DFT results

r2SCAN+rVV10 gives Pd5As3 (space group Pbam) a mass density of 9.82 g cm⁻³, a decomposition energy ΔEd (compound minus competing phases) of 85 meV/atom, an atomisation energy per atom of 4.22 eV atom⁻¹ and an electronic density of states at the Fermi level N(EF) of 0.41 per eV per atom.

r2SCAN+U predicts that CrO3Ti (space group R3c) has a calculated direct band gap of 1.01 eV.

r²SCAN gives Ca2GaN3Sn (space group P4/nmm) a calculated VBM–CBM gap of 1.02 eV.

r²SCAN predicts that FeGaLiTi (space group F-43m) has an elastic shear modulus of 61 GPa and a modulus of elasticity in tension of 150 GPa.

r2SCAN+rVV10 predicts that Mo3Te4 (space group R-3) (nonmagnetic calculation) has a formation energy from the elements of -0.29 eV atom⁻¹.

r²SCAN gives LiMnP (space group P-62m) a V/N of 14.3 Å³ per atom.

G0W0 from r2SCAN gives NbRu6Ga5 (space group Cmmm) (start: r²SCAN) a Fermi-level renormalisation factor Z from single-shot GW on r²SCAN of 0.69, a band narrowing at EF from r2SCAN to G0W0 of 5 % and an occupied bandwidth from G₀W₀ on top of r²SCAN of 11.13 eV.

r²SCAN predicts that Al3GeMn (space group Cmcm) has a calculated VBM–CBM gap of 0.00 eV.

r2SCAN+U predicts that Ga2NiO4 (space group Imma) has a V/N of 10.1 Å³ per atom.

r2SCAN+rVV10 predicts that Al2Be3C3 (space group C2/c) (nonmagnetic calculation) has a formation energy from the elements of -0.17 eV atom⁻¹.

r2SCAN+DMFT at 600 K with a fixed double counting gives HgNiPd2 (space group P4/mmm) (double counting: fixed, bands: r2scan, kelvin: 600) a smaller of the magnetic-ion shares of the valence and conduction band edge states in DMFT, taken as 0 when no gap exists or a wide band sets it of 0.00 %.

r²SCAN predicts that AcNi2Ge (space group R-3m) has a formation energy from the elements of -0.52 eV atom⁻¹.

r2SCAN+U predicts that CuMg4O5 (space group I4/m) has a V/N of 9.3 Å³ per atom.

r²SCAN gives FeNi2Au (space group Pmc21) a V/N of 12.7 Å³ per atom.

r²SCAN predicts that MgO5PdY2 (space group P2_1) has a mass density of 5.37 g cm⁻³, a decomposition energy ΔEd (compound minus competing phases) of 92 meV/atom and an atomisation energy per atom of 5.99 eV atom⁻¹.

r2SCAN+rVV10 gives I2Te (space group P4_2/mnm) a total magnetic moment per atom of 0.00 μB/atom.

r²SCAN gives MgO6Os2(01-12) (space group R3) (remark: may be polar) a specific surface energy of 1.52 J m⁻².

r2SCAN+rVV10 predicts that Tl(OH)3 (space group R-3) has a K0 of 73 GPa.

r²SCAN predicts that AgAuSe (space group Cmme) has a formation energy from the elements of -0.07 eV atom⁻¹.

r2SCAN+rVV10 gives CCl7Tc (space group P-1) a formation energy from the elements of -0.71 eV atom⁻¹.

r²SCAN gives FeIrY (space group Imma) a K0 of 150 GPa.

r2SCAN+U gives O7Si2Ti2 (space group P-1) a formation energy from the elements of -3.15 eV atom⁻¹.

r2SCAN+U predicts that FeGaMoO6 (space group P-6m2) has a calculated direct band gap of 2.40 eV.

r2SCAN+rVV10 predicts that NiSiSr2 (space group R3m) (remark: the magnetic order is undecided) has a max. atomic moment of 0.13 μB, a saturation magnetization of 0.02 T, a modulus of the electron spin polarization P(EF) of 11 % and an energy of the lowest non-ferromagnetic order relative to the ferromagnetic state of 1 meV per magnetic atom.